Calculated properties

W on Hf's site in monoclinic HfO2 in P21/c (net spin 2 μB at charge 0 and 3 μB at charge -1) was studied in DFT-r2SCAN (remark: such energies were too low in their lab check), where its vertical absorption energy for exciting an electron from the defect at charge -1 to the conduction band equals 1.70 eV.

Within r2SCAN+rVV10, a 2-atom Mn cluster on monolayer WSe2 (unreacted with the surface) (remark: this method missed its lab check; the heaped form may be barely stable, or a saddle) is found to have an energy of the heaped or upright form less the flat-lying form of 0.52 eV.

Within detailed balance with unit sticking on RPBE//rev-vdW-DF2, MoHCp(CO)3 adsorbed on Mo(110) (remark: the same calculation in rev-vdW-DF2 missed its lab check on binding energies; some starts fell apart, so it may be short-lived) is found to have a log10 k_des (s⁻¹) at 200 °C of -10.5, a log10 k_des (s⁻¹) at 300 °C of -5.0 and a log10 k_des (s⁻¹) at 400 °C of -1.2.

The reaction Mo(PhEt)2 → Mo(PhEt)* + PhEt* (Mo(PhEt)2 = bis(ethylbenzene)molybdenum) on TiN(100) (clean surface) (1.16 nm² of surface per supercell) was studied in RPBE//r2SCAN+rVV10 (remark: not checked against measurements; a structure isn't fully relaxed), where its final-state energy with products adsorbed, relative to reactants at infinite separation equals 0.40 eV.

Within r2SCAN with a full core hole, an O atom (of a hydroxyl; neighbours Ga at 1.88 Å (which has 4 O), In at 2.17 Å (5 O); H at 0.977 Å; 0.98 Å from the defect) at interstitial H (charge +1; as a hydroxyl; nearest metals Ga at 2.3 Å, Zn at 2.5 Å, In at 2.6 Å, Ga at 2.8 Å and Zn at 3.4 Å) in amorphous InGaZnO4 of low density (5.24 g/cm³) (remark: such values missed their lab check; a learned potential made the glass; includes a lasting rearrangement of the glass) is found to have an O K-edge absorption onset shift relative to the same atom without the defect of 1.95 eV and an O K-edge XAS centroid shift vs. the same atom in the defect-free structure of 0.88 eV.

GeH2(OH)2⁺ → OH⁺ + GeH2(OH) (gas phase) was studied in ωB97M-V//ωB97X-D3(BJ) (remark: not checked against measurements), where its ΔE_diss(0 K) equals 6.81 eV.

Within ωB97M-V/SMD//B3LYP-D4, the first intermediate on the reaction profile for Si-O bond breaking in water with HF as the etchant (SiO2 represented by the Si(OH)3-OSiH3 cluster) (6 further explicit waters, etchant at 1 mol/L, associative path; at this point: adduct) is found to have a Wiberg bond index of the Si–O bond to the leaving group of 0.53, a net atomic charge of the silicon centre from intrinsic atomic orbitals of 1.91 e, a q_IAO(leaving O) of -1.02 e and a Wiberg bond order (WBO) of the new silicon–fluorine bond of 0.48.

polar orthorhombic (Pca21) HfO2 with Sc on 6.25% of the cation sites and compensating vacancies on 1.56% of the O sites (stress-free, one quasi-random Hf30Sc2O63 cell, single domain, axis 1 the long one and 3 along the polarization as counted from fluorite) was studied in DFT-r2SCAN (remark: not checked against measurements), where its piezoelectric stress coefficient e33 equals -1.13 C/m², its piezoelectric stress coefficient e31 equals -1.62 C/m², its piezoelectric stress coefficient e32 equals -1.35 C/m², its piezoelectric stress coefficient e15 equals -0.26 C/m² and its piezoelectric stress coefficient e24 equals 0.60 C/m².

Ruddlesden-Popper Sr3Ti2O7 with 4 Pb for Sr in 2 formula units (lowest arrangement found, stress-free, space group C2/m, the ideal Ruddlesden-Popper cell's axes a ≤ b, single domain at 0 K and fixed strain) was studied in r2SCAN+rVV10 with PBEsol's Born charges and ε∞ (remark: this method missed its lab check; functionals give different space groups), where its mean static relative permittivity equals 56.0, its static k-value in the a direction equals 73.1, its b-axis static k value equals 25.3 and its static k value in the c direction equals 69.5.

interstitial H at the Σ3 (111)[1-10] symmetric tilt grain boundary in CsCl-type RhAl (one solute atom per 0.61 nm²) was studied in RPBE (remark: not checked against measurements), where its most negative segregation energy from an interstitial site in bulk RhAl (negative if segregation is favoured) equals -0.85 eV.

SiH2Cl2 adsorbed on Si0.5Ge0.5(100)-(2×1):H (1 H per dimer atom) (1.22 nm² of surface per supercell) was studied in HSE06-D3(BJ)//r2SCAN+rVV10 (remark: not checked against measurements; one random arrangement of the alloy), where its adsorption energy for molecular (undissociated) adsorption, negative if favourable equals -0.45 eV.

Interstitial Fe in hexagonal boron nitride was studied in DFT-HSE06 (remark: a lower state may be missing; this method missed its lab check), where its most positive stable charge equals 2 e and its lower limit of the stable charge states equals 0.00 e.

Within r2SCAN+rVV10, a full inhibitor layer of ethanethiol (bound by EtSH → C2H5S* + ½ H2) on bare W(110) (1.48 nm² cell, 6.1 molecules per nm²) (remark: the full layer's count is a toss-up) is found to have a ⟨d(S–W)⟩ for bonds to the surface of 2.49 angstrom, a mean Bader charge summed over the atoms of a molecule's largest adsorbed fragment of -0.60 e and a Δμz of the cell relative to the uninhibited surface, with z along the outward normal and positive meaning positive end outward of 1.67 e Å.

Within LC-ωPBE-D3(BJ)/SMD//B3LYP-D4, F⁻-assisted hydrolysis of the Si–O bond in Si(OSiH3)2(OH)-OSiH3 (SiO2 cluster model) in aqueous solution (plus 3 explicit H2O, etchant conc. 1 M, proceeding associatively) (remark: this method missed its lab check) is found to have a free energy of the Si–O bond-breaking transition state TS4 relative to the isolated reactants at 25 °C of 72.8 kJ mol⁻¹ and a Gibbs free energy of the product complex relative to the separated reactants at 25 °C of 25.0 kJ mol⁻¹.

Within PBEsol on r2SCAN geometries, Se substituting for Si at the (0001) single Shockley-type stacking fault, (4,2) in Zhdanov notation, in carborundum (SiC) in P6_3mc, No. 186 (6H polytype, Zhdanov notation read towards the Si face, charge state 0) (remark: not checked against measurements; a lower structure may be missing) is found to have a segregation energy at the site closest to the fault plane (negative = bound) of 0.167 eV and a segregation energy at the lowest-energy site near the fault (negative = bound) of -0.011 eV.

Within harmonic transition-state theory on optB88-vdW//rev-vdW-DF2, the surface reaction CH2CH2OH_ads → CHCH2OH_ads + H_ads on single-crystal Ru(0001) (remark: the same calculation in rev-vdW-DF2 missed its lab check on barriers) is found to have a log10 k_fwd (s⁻¹) at 200 °C of 10.0, a log10 k_fwd (s⁻¹) at 300 °C of 10.5, a log10 k_fwd (s⁻¹) at 400 °C of 10.9 and a log10 of the backward rate constant in site⁻¹ s⁻¹ at 300 °C and unit coverages of 7.6.